Q: What does DFT (r2SCAN) give for a neutral Nb vacancy in trigonal HfNbS4 (P-3m1, trigonal) (24-atom simulation cell)?
A: The near-Fermi-level density of states (DOS, window half-width ≈ 0.4 eV) is 0.216 states/eV per atom.

Task: estimate the HSE06+D3(BJ) result for a trigonal TlAlPAs(11-20) slab (P3m1, trigonal) (film 4.1 angstroms in thickness).
Answer: CBM depth below vacuum 3.56 eV

Q: What does DFT (PBE) give for the (100) surface of NiPtGeSi (Pmn21) (7.1 Å film)?
A: The E_vac − EF is 4.74 eV.

Q: What does RPBE give for a tetragonal NiRu(110) slab (P4/mmm, tetragonal) (film 7.2 angstroms in thickness)?
A: The E_vac − EF is 4.55 eV.